Simulation summary

At the r2SCAN+D3(BJ) level, Mg$_5$HgO$_6$ (C2/m, #12) shows an average volume per atom of 10 Å³ per atom.
According to PET-OMat-S (machine-learned potential), a neutral Ni-on-Ga antisite (site 1 of 4) in Ce2NiGa10 (I4/mmm) (26-atom cell, from the pure elements) has a formation energy of -0.6 eV.
At the r2SCAN+SOC level, a $\mathrm{Na_{Sr}}$ center in SrPt$_4$Ga$_2$Al (R$\bar{3}$m, #166) (on 1 of 4 sublattice sites) shows a near-Fermi-level density of states (DOS, window half-width ≈ 0.4 eV) of 0.352 states/eV per atom.
At the DFT-PBEsol level, the (10-10) surface of Ti6CuGa2 (P-62m) (12.6 Å film) shows a near-Fermi-level density of states (DOS, window half-width ≈ 0.2 eV) of 1.340 states/eV per atom.
At the DFT-PBEsol level, As substituting for Ge (site 3 of 3) in Sr4SiGe3 (Pmm2) (1 in 12) shows a substitution energy of -0.4 eV.
According to DFT (LDA), a $\mathrm{Zn_{Ir}}$ center (8-fold site) in Ir$_2$PtNiAl$_4$ (P4mm, #99) (on 1 of 8 sublattice sites) has a near-Fermi-level density of states (DOS, window half-width ≈ 0.4 eV) of 0.305 states/eV per atom.
According to r2SCAN+rVV10, a (100)-oriented Sr$_2$In$_2$O$_5$ surface (C2/m, #12) (slab thickness = 4.8 Å) has a conduction band minimum below the vacuum level of 2.5 eV.
At the hybrid DFT (HSE06) level, a $\mathrm{Al_{Ge}}$ center in ordered Sn$_{0.25}$Ge$_{0.75}$Te (R3m, #160) (on 1 of 12 sublattice sites) shows a substitution energy of -0.1 eV.
According to DFT-PBEsol, a (11$\bar{2}$0)-oriented Ta$_3$C$_2$ surface (R$\bar{3}$m, #166) (slab thickness = 6.2 Å) has a calculated E$_{gap}$ of 0.0 eV.
According to r2SCAN+D3(BJ)-ATM+SOC, a $\mathrm{Sn_{Al}}$ center (3-fold site) in BaSr$_4$InAl$_5$ (P$\bar{6}$m2, #187) (on 1 of 20 sublattice sites) has a near-Fermi-level density of states (DOS, window half-width ≈ 0.4 eV) of 0.530 states/eV per atom.
According to hybrid DFT (HSE06), a $\mathrm{Hg_{Tl}}$ center in a sheet of CaTlI$_3$ (on 1 of 6 sublattice sites) (remark: doubtful) has an IP of 5.6 eV.
According to DFT-PBEsol, a $\mathrm{Cu_{Ni}}$ center in NiTeO (P4/nmm, #129) (on 1 of 8 sublattice sites) has a substitution energy of 0.0 eV.
At the DFT (r2SCAN) level, a neutral $\mathrm{Vac_{In}}$ center (site 3 of 6) in In$_2$NP (Cm, #8) (36-atom simulation cell, with respect to the elemental phases) shows a formation energy of 4.8 eV.
According to DFT-PBEsol, a neutral $\mathrm{Te_{Hg}}$ center (next to 2 S and 2 Te) in ordered Hg$_{0.5}$Zn$_{0.5}$S$_{0.25}$Te$_{0.75}$ (Cm, #8) (supercell size: 32 atoms) has a calculated HOMO-LUMO gap of 0.000 eV.
According to DD-r2SCANH, reidite (zirconium orthosilicate) (I4$_1$/a, #88) has a calculated max. energy gap near E$_F$ of 6.825 eV and a calculated HOMO-LUMO gap of 6.825 eV. Experiment gives ZrSiO4 (body-centred tetragonal, I41/amd) a band gap of 6.5 eV (approximate experimental value).
According to vdW-DF-cx, a neutral $\mathrm{Vac_{Ca}}$ center in Ca$_2$HfIr$_3$ (P6$_3$/mmc, #194) (36-atom simulation cell, with respect to the elemental phases) (remark: doubtful: it includes the strain energy of another functional's geometry) has a formation energy of 2.9 eV.
According to r2SCAN+D3(BJ), a neutral $\mathrm{Vac_{Cd}}$ center (site 5 of 7) in ordered Cd$_{0.875}$Zn$_{0.125}$Se$_{0.625}$Te$_{0.375}$ (P3m1, #156) (supercell size: 48 atoms) (remark: doubtful: the moment doesn't fit the electron count, so bands are partly filled on this k-mesh) has a total magnetic moment per cell of 0.667 Bohr magnetons and a maximum site-projected spin moment of 0.092 Bohr magnetons.
According to DFT (LDA), a nanosheet of MnNiS$_4$ (C2/m, #12) (2 ML) has a magnetization M of 0.4 Bohr magnetons per atom.
At the DFT (r2SCAN) level, RhCo$_3$ (P6$_3$/mmc, #194) shows a near-Fermi-level density of states (DOS, window half-width ≈ 0.4 eV) of 0.818 states/eV per atom, a spin polarization ratio near the Fermi energy of -63.43 % and a maximum site-projected spin moment of 1.999 Bohr magnetons.
According to DFT (r2SCAN), a (001)-oriented NbPt$_6$Ni$_2$ surface (C2/m, #12) (slab thickness = 11.5 Å) has a surface energy σ of 2.1 J m-2.
According to DFT-PBEsol, V$_4$AgGaC$_2$ (P$\bar{6}$m2, #187) has a bulk modulus K of 184 GPa.
According to MACE-MPA-0 (machine-learned potential), La$_3$Au$_2$ (Fmmm, #69) has an average volume per atom of 29 Å³ per atom.
At the PET-OMat-S (machine-learned potential) level, LiReO3 (R3c) shows an average volume per atom of 10 Å³ per atom.
According to PET-MAD-S 1.6 (machine-learned potential), CaH$_2$F$_4$ (Fddd, #70) has a heat of formation of -2.8 eV per atom.